According to binary-encounter-Bethe (BEB) theory on Hartree-Fock orbitals with an ωB97M-V threshold, gaseous GaF3(thf) (name: trifluoro(tetrahydrofuran)gallium) (remark: not checked against measurements) has an electron-impact ionization rate coefficient (Maxwellian electrons, kT = 2 eV) of 6.7e-17 m³/s, an electron-impact ionization rate coefficient (Maxwellian electrons, kT = 3 eV) of 9.3e-16 m³/s, an electron-impact ionization rate coefficient (Maxwellian electrons, kT = 5 eV) of 9.5e-15 m³/s and an electron-impact ionization rate coefficient (Maxwellian electrons, kT = 10 eV) of 7e-14 m³/s.
At the ωB97M-V/SMD//B3LYP-D4 with 12 explicit outer waters level, HfF$_2$(OH)$_4$²⁻ (aq) (octahedral, singlet) shows a total intrinsic atomic orbital charge on the outer waters of -0.63 e.
According to r2SCAN on r2SCAN+rVV10 geometries, reacted HF (split into F (on Ga) and H (on O)) on non-crystalline InGaZnO$_4$ carrying 6.9 OH per nm² of surface (coverage 0.86 per nm²) (remark: one small patch, and a learned potential made the glass; the surface is metastable, as it has a lower form; other products may be lower) has a shift of the vacuum level by the adsorbate (relative to the adsorbate-free surface) of 0.30 eV.
According to RPBE//rev-vdW-DF2, MoI$_4$* + SiH$_3$* → MoI$_3$* + SiH$_3$I* on tetragonal MoSi$_2$(112) (Si termination) (remark: a lower path, on which other bonds change too, may exist; no saddle, as the path falls straight to the products; further bonds break past the saddle) has an energy of the proposed path's top above the separately adsorbed reactants of 0.61 eV.
At the HSE06 on r2SCAN geometries level, an O atom (bonded to 3 Ga; 2.54 Å from the defect) at an O vacancy (charge +2; the missing O was bonded to 3 Ga; nearest metals Ga at 1.7 Å, Ga at 2.0 Å, Ga at 2.0 Å, Ga at 3.0 Å and Ga at 3.5 Å) in Ga$_2$O$_3$ in the amorphous state (remark: such values missed their lab check; a learned potential made the glass; includes a lasting rearrangement of the glass) shows a quadrupole coupling C_Q of ¹⁷O of 6.41 MHz.
At the harmonic transition-state theory on r2SCAN+rVV10//rev-vdW-DF2 level, MoBr$_4$(a) → MoBr$_3$(a) + Br(a) on the Mo(110) surface with a preadsorbed bromine density of 5.3 atoms/nm² (1.12 nm² cell) (remark: the same calculation in rev-vdW-DF2 missed its lab check on clean surfaces' barriers; the barrier may be too high, as the path starts above the reactants' lowest state; no saddle, and the path may rise further) shows a log10 of the reaction probability per collision from the gas (300 °C, if the layer doesn't block it) of 0.0.
At the HSE06 + Boltzmann transport with a constant mean free path level, the palladium silicide Pd$_3$Si (Pnma) (r2SCAN structure, axes c < a < b) (remark: not checked against measurements) shows a transverse orbital magnetoresistance Δρ/ρ (averaged over three axes, with field times mean free path at 100 T nm) of 3.0 %, a transverse orbital magnetoresistance Δρ/ρ (averaged over three axes, with field times mean free path at 1000 T nm) of 86 %, a longitudinal orbital magnetoresistance Δρ/ρ (averaged over three axes, with field times mean free path at 100 T nm) of 1.8 % and a longitudinal orbital magnetoresistance Δρ/ρ (averaged over three axes, with field times mean free path at 1000 T nm) of 31 %.
At the DFT-r2SCAN level, the Σ17 (334) boundary between NaCl-type TiN grains tilted symmetrically about [1$\bar{1}$0] shows a radius of the largest interstitial hole, to the nearest nucleus of 1.98 Å.
According to DFT-PBEsol, gallium arsenide (F$\bar{4}$3m) (in tension along [110], other stresses relaxed) has a true tensile stress (at 15% tensile strain) of 10.8 GPa, a true tensile stress (at 17.5% tensile strain) of 11.6 GPa, a true tensile stress (at 20% tensile strain) of 11.7 GPa, a true tensile stress (at 22.5% tensile strain) of 11.6 GPa and a true tensile stress (at 25% tensile strain) of 11.1 GPa.
According to DFT-r2SCAN, Mg2Ga5 (I4/mmm) has a lattice constant a of 8.575 Å and a lattice constant c of 7.059 Å. As measured, Mg2Ga5 (I4/mmm) has a = 8.627, c = 7.111 Å (Mg2Ga5 type, tI28).
At the r2SCAN+rVV10 level, the etch step (*O)3HfF + HCl(g) → (*O)2HfClF···*OH (HCl adding across the Hf-O back bond; Hf in place of the reacting Si atom) on hydroxylated α-cristobalite SiO$_2$(101) (4.9 OH/nm², single silanols) (1.63 nm² cell) shows a zero-point correction to the transition-state energy (relative to the separated reactants) of 0.02 eV and a zero-point correction to the reaction energy (from the separated reactants to the product) of 0.15 eV.
At the rev-vdW-DF2 level, the Si(CH$_3$)(OC(CH$_3$)(CHC(CH$_3$)(O)))/Ni(111) adsorption system shows a shortest bond from adsorbate Si to surface Ni of 2.21 Å, a shortest bond from adsorbate C to surface Ni of 1.99 Å, a shortest bond from adsorbate O to surface Ni of 2.01 Å, a C-Si bond length within the adsorbate of 1.88 Å, a Si-O bond length within the adsorbate of 1.70 Å and a longest O-C bond length within the adsorbate of 1.39 Å.
According to r2SCAN+rVV10, Ag_3/GaN(10$\bar{1}$0) (clean surface) (unreacted with the surface) (remark: this method missed its lab check) has an energy of the heaped or upright form less the flat-lying form of 0.83 eV.
According to PBE0-D3(BJ)//ωB97X-D3(BJ), the gas-phase ligand-exchange reaction RhCl3 + Si2H6 → RhHCl2 + SiH3SiH2Cl (remark: not checked against measurements; a ground state's spin is unsure) has an activation enthalpy at 298 K (from separated reactants, triplet path) of -73.2 kJ/mol.
At the r2SCAN+rVV10 level, AlH3(NMe3) adsorbed on bare Cu(111) (coverage 1.14 per nm², intact) (remark: at best metastable, as a reacted form is lower in r2SCAN+rVV10) shows a shortest bond from adsorbate Al to surface Cu of 2.46 Å, a shortest bond from adsorbate H to surface Cu of 1.60 Å, a largest change in Al-H bond length on adsorption of 0.177 Å and a largest change in Al-N bond length on adsorption of 0.025 Å.
According to HSE06 on r2SCAN geometries, an In atom (bonded to 6 O; 3.93 Å from the defect) at an O vacancy (charge +2; the missing O was bonded to 3 In and 1 Zn; nearest metals In at 2.4 Å, In at 2.4 Å, In at 2.5 Å, Zn at 2.5 Å and Zn at 3.2 Å) in amorphous In-Ga-Zn oxide (In:Ga:Zn = 4:1:1) (remark: such values missed their lab check, which had only other elements; a learned potential made the glass) has a quadrupole coupling C_Q of ¹¹⁵In of 190 MHz.